DFT results

At the r2SCAN+U level, Ca₄VO₅ (I4/m) shows a formation energy ΔEcp relative to the most competing phases of 35 meV per atom.

At the HSE06 level, ordered Ga₀.₅Al₁.₅O₃ (Cm) shows a formation energy ΔEcp relative to the most competing phases of 31 meV per atom.

At the r2SCAN level, TiNb4Si2Sb (I4/mcm) shows a formation energy ΔEcp relative to the most competing phases of -6 meV per atom and a Fermi-level density of states of 0.46 per eV per atom.

At the r2SCAN level, TlBa2RhNb2O9 (P-3m1) shows a formation energy ΔEcp relative to the most competing phases of 27 meV per atom.

According to r2SCAN, K₃Ca₁₂Bi₄Se₃Br₉ (Pm3̄n) has a formation energy ΔEcp relative to the most competing phases of 62 meV per atom.

According to r2SCAN+rVV10, Rb₂Ca₃Si₄Te₄O₂₄ (R3̄) has a formation energy ΔEcp relative to the most competing phases of 39 meV per atom.

According to r2SCAN, Na5Ca7Co4N12 (Pm) has a formation energy ΔEcp relative to the most competing phases of 35 meV per atom and a cohesion energy of 3.96 eV per atom.

According to r2SCAN, TlTaF₆ (R3̄) has a formation energy ΔEcp relative to the most competing phases of -50 meV per atom.

At the r2SCAN level, Zr₃₃PdAu₁₁C₃₀ (P31m) (remark: with spin-orbit coupling) shows a formation energy ΔEcp relative to the most competing phases of 54 meV per atom.

According to r2SCAN+rVV10, Cs₃In₄B₄N₄ (P6̄m2) has a formation energy ΔEcp relative to the most competing phases of 76 meV per atom and a Fermi-level density of states of 0.48 per eV per atom.

According to r2SCAN+rVV10, Cu₂MgTiTe₄ (P4̄2m) has a formation energy ΔEcp relative to the most competing phases of 45 meV per atom.

According to r2SCAN, Ti4Au4C3 (R-3m) has a formation energy ΔEcp relative to the most competing phases of 36 meV per atom, a cohesion energy of 5.66 eV per atom and a Fermi-level density of states of 0.39 per eV per atom.